{"compound": "zinc blende InP", "system": "Ir substitutional on In, total spin moment of 0 μB in the +2 charge state and 1 μB in the +1 charge state", "method": "r2SCAN", "remark": "from an extrapolated curve; such barriers missed their lab check, and real ones can be far lower", "classical capture barrier from the configuration-coordinate curves (electron capture at charge +2) [eV]": 0.74}
{"compound": "amorphous mixed oxide of indium, gallium and zinc in the atomic proportions 4:1:1", "system": "Zn atom (bonded to 4 O; 3.24 Å from the defect) at an O vacancy holding two H (charge +2; as one H on metal and a hydroxyl; the missing O was bonded to 2 In, 1 Ga and 1 Zn; nearest metals In at 1.6 Å, Ga at 2.4 Å, In at 2.5 Å, Zn at 2.8 Å and In at 3.7 Å)", "method": "HSE06 on r2SCAN geometries", "remark": "such values missed their lab check; a learned potential made the glass", "quadrupole coupling C_Q of ⁶⁷Zn [MHz]": 33.9}
{"compound": "hydroxylated anatase TiO2(001) slab with 4.7 terminally bound OH per nm² of surface", "system": "C atom (bonded to 3 H and N; one of 2 alike) of intact adsorbed SiMe3(NMe2), areal coverage of 0.78 per square nanometer", "method": "r2SCAN ΔSCF on r2SCAN+rVV10 geometries", "remark": "its lab check passed, but had no case like this; the real surface's full reconstruction is left out; at best metastable, as a reacted form is lower", "core-level C 1s binding energy (from the vacuum level of the adsorbate-free surface, calibrated to one measured line) [eV]": 290.57}
{"compound": "Hf on In's site near the interface of amorphous HfO2 on amorphous In2O3", "system": "3.0 Å into the amorphous In2O3 from interface 1", "method": "HISS", "remark": "one site in one model; a metastable level in HSE06; the glass itself may hold the carrier; includes a wider rearrangement of the stack; the same calculation in HSE06 missed its lab check", "transition level above valence band of amorphous In2O3 (+3/+2) [eV]": 1.99}
{"compound": "the transition state of the gas-phase ligand exchange TaF5 + SiH2Cl2 → TaHF4 + SiHCl2F", "system": "singlet path", "method": "ωB97X-D3(BJ)", "Ta-F distance (breaking bond) [Å]": 2.10, "Ta-F Mayer bond order (breaking bond)": 0.44, "Si-H distance (breaking bond) [Å]": 1.66, "Si-H Mayer bond order (breaking bond)": 0.50, "Ta-H distance (forming bond) [Å]": 1.90, "Ta-H Mayer bond order (forming bond)": 0.45}
{"compound": "V_O defect in a stack of a-Al2O3 sandwiched between Mo(110) electrodes", "system": "in the a-Al2O3 dielectric, 8.9 Å from the terminating plane of the electrode at interface 1, first shell of 3 Al, density per area 8.9×10¹³ cm⁻²", "method": "r2SCAN", "remark": "one site in one model; not checked against measurements", "formation energy at the electrode's Fermi level (against O2 molecules) [eV]": 6.76, "scavenging energy to move this site's O into the electrode (negative if favourable) (between the electrode's inner atoms) [eV]": 6.01, "energy to move this site's O to the nearer interface (negative if favourable) [eV]": 2.25}
{"compound": "phosphorus-doped oxide (PSG) with 1 P per 8 Si (Si32P4O74 cell)", "system": "one HCl molecule", "method": "PBE0-D3(BJ) on r2SCAN+rVV10 geometries", "remark": "not checked against measurements; the glass is a bond-switching model; for the intact gas, which may also react with the glass", "solution energy at the lowest site (from the free gas, negative if bound, median over 5 cells) [eV]": -0.45}
{"compound": "BHBr* dissociation to BBr* + H* at the (110) surface of molybdenum", "method": "r2SCAN+rVV10//rev-vdW-DF2", "remark": "not checked against measurements", "reaction energy (each species adsorbed separately) [eV]": -0.12}
{"compound": "oxidative addition RhCl(CO)(g) + CH3OH(g) → RhH(CH3O)Cl(CO)(g)", "method": "PBE0-D3(BJ)//ωB97X-D3(BJ)", "remark": "the same calculation in ωB97M-V missed its lab check on activation energies", "activation enthalpy at 298 K (from separated reactants, singlet path) [kJ/mol]": 33.4}
{"compound": "gaseous ScCl3(NCMe)", "system": "name: (acetonitrile)trichloroscandium", "method": "binary-encounter-Bethe (BEB) theory on Hartree-Fock orbitals with an ωB97M-V threshold", "remark": "not checked against measurements; Hartree-Fock's electronic state may differ from DFT's", "electron-impact ionization rate coefficient (Maxwellian electrons, kT = 2 eV) [m³/s]": 3.4e-16, "electron-impact ionization rate coefficient (Maxwellian electrons, kT = 3 eV) [m³/s]": 3.3e-15, "electron-impact ionization rate coefficient (Maxwellian electrons, kT = 5 eV) [m³/s]": 2.4e-14, "electron-impact ionization rate coefficient (Maxwellian electrons, kT = 10 eV) [m³/s]": 1.3e-13}
{"compound": "the gas-phase ion-pair formation e⁻ + CFClI → CClI⁺ + F⁻ + e⁻", "method": "ωB97M-V//ωB97X-D3(BJ)", "remark": "not checked against measurements", "thermochemical threshold energy at 0 K [eV]": 9.55}
{"compound": "O + SiH4 → OH + SiH3 (abstraction, gas phase)", "method": "ωB97X-D3(BJ)", "remark": "a structure keeps a stray imaginary mode", "activation entropy at 298 K and 1 bar (from separated reactants, triplet path) [J/(mol K)]": -91.3, "zero-point contribution to the activation enthalpy (from separated reactants, triplet path) [kJ/mol]": -7.7}
{"compound": "O/TiN(111) (1 ML in bulk-continuation N sites, 1/3 of the O present as OH)", "system": "N atom (in C6H16N, which has no bond to the surface; bonded to H and 3 C; donating an H bond to O) of reacted NEt3 (turned into C6H16N (with H from the slab, with no bond to the surface)), areal coverage of 1.08 per square nanometer", "method": "PBEsol ΔSCF on r2SCAN+rVV10 geometries", "remark": "its lab check passed, but had no case like this; an idealized termination; other products may be lower; the hole is probably overscreened in this small cell; a charge-transfer final state, so the main line may lie higher", "core-level N 1s binding energy (from the Fermi level, calibrated to one measured line) [eV]": 402.71, "core-level N 1s binding-energy shift (relative to the substrate's own line) [eV]": 5.27}
{"compound": "a-SiO2 with free OH groups (restructured, HF uptake of 4.1 molecules nm⁻²)", "system": "removal of one surface atom as H2O(g), 1.45 nm^2 surface supercell", "method": "r2SCAN+rVV10", "remark": "not checked against measurements; a rebuilt layer, which a real surface needn't reach; an upper bound; one patch of a glass that a learned potential made", "removal energy (at the easiest site found, with any ligands taken from the surface) [eV]": 0.84}
{"compound": "H/Si(100)-(2×1) at one H per dimer atom", "system": "reaction Si-H* + HfCp(NMe2)3 → Si-NMe2* + HfH(C5H5)(NMe2)2 (HfCp(NMe2)3 = (cyclopentadienyl)tris(dimethylamido)hafnium), 1.18 nm² supercell, gas pressure 10 Pa", "method": "transition-state theory on HSE06-D3(BJ)//r2SCAN+rVV10", "remark": "r2SCAN+rVV10 missed its lab check on sticking probabilities; a lower path may exist; with estimated vibrations", "log10 of the net rate per site in s⁻¹, ignoring competing reactions (150 °C)": -7.3, "log10 of the net rate per site in s⁻¹, ignoring competing reactions (250 °C)": -6.4, "log10 of the net rate per site in s⁻¹, ignoring competing reactions (350 °C)": -5.7, "log10 of the net rate per site in s⁻¹, ignoring competing reactions (450 °C)": -5.2}
{"compound": "Cl on O's site in amorphous In-Ga-Zn oxide (In:Ga:Zn = 2:1:1)", "system": "Fermi level at the conduction band minimum, against ½Cl2 and ½O2", "method": "r2SCAN", "remark": "a learned potential made the glass; not checked against measurements", "standard deviation over sites of the formation energy (charge +1) [eV]": 0.50}